Q: What does r2SCAN give for a crystalline BeNi/a-HfO<sub>2</sub> stack (remark: a learned potential made the glass)?
A: The work function of the metal surface exposed by separating the interface is 4.598 eV and the unrelaxed W<sub>ad</sub> is 2.425 J/m^2.

Q: What does r2SCAN give for crystalline IrZn on amorphous HfO2 with 7 O/nm² between them (remark: a learned potential made the glass)?
A: The work function of the metal surface exposed by separating the interface is 5.100 eV and the unrelaxed W<sub>ad</sub> is 2.758 J/m^2.

Task: estimate the r2SCAN result for a crystalline Hf<sub>3</sub>VN<sub>4</sub>/a-Al<sub>2</sub>O<sub>3</sub> stack (remark: a learned potential made the glass).
Answer: work function of the metal surface exposed by separating the interface 4.639 eV and unrelaxed W<sub>ad</sub> 1.012 J/m^2

Q: What does r2SCAN give for largely disordered Ir3Pb on amorphous ZrO2 with 4.5 O/nm² between them (remark: a learned potential made the glass)?
A: The work function of the metal surface exposed by separating the interface is 4.839 eV.

Task: estimate the r2SCAN result for crystalline Mo3Al on amorphous HfSiO4 with 2 O/nm² between them (remark: a learned potential made the glass).
Answer: work function of the metal surface exposed by separating the interface 4.741 eV and unrelaxed W<sub>ad</sub> 1.331 J/m^2

Task: estimate the r2SCAN result for a largely disordered NbRh/a-Al<sub>2</sub>O<sub>3</sub> stack, with 4.5 O/nm² at the interface (remark: a learned potential made the glass).
Answer: work function of the metal surface exposed by separating the interface 4.909 eV

Q: What does r2SCAN give for a crystalline Ag<sub>3</sub>Nb/a-HfO<sub>2</sub> stack, with 4.5 O/nm² at the interface (remark: a learned potential made the glass)?
A: The work function of the metal surface exposed by separating the interface is 5.160 eV and the unrelaxed W<sub>ad</sub> is 3.209 J/m^2.

Task: estimate the r2SCAN result for a crystalline Hf<sub>3</sub>WN<sub>4</sub>/a-HfO<sub>2</sub> stack, with 4.5 O/nm² at the interface (remark: a learned potential made the glass).
Answer: work function of the metal surface exposed by separating the interface 5.493 eV

Q: What does r2SCAN give for crystalline Ag on amorphous ZrO2 with 4.5 O/nm² between them (remark: a learned potential made the glass)?
A: The work function of the metal surface exposed by separating the interface is 6.098 eV and the unrelaxed W<sub>ad</sub> is 2.947 J/m^2.

Q: What does r2SCAN give for an Ag<sub>3</sub>W/a-HfO<sub>2</sub> stack (remark: a learned potential made the glass)?
A: The work function of the metal surface exposed by separating the interface is 4.076 eV and the unrelaxed W<sub>ad</sub> is 0.654 J/m^2.

Task: estimate the r2SCAN result for a largely disordered Al<sub>3</sub>Ir/a-HfO<sub>2</sub> stack, with 7 O/nm² at the interface (remark: a learned potential made the glass).
Answer: work function of the metal surface exposed by separating the interface 4.604 eV

Task: estimate the r2SCAN result for Cd3Co on amorphous Al2O3 (remark: a learned potential made the glass).
Answer: work function of the metal surface exposed by separating the interface 3.869 eV and unrelaxed W<sub>ad</sub> 0.647 J/m^2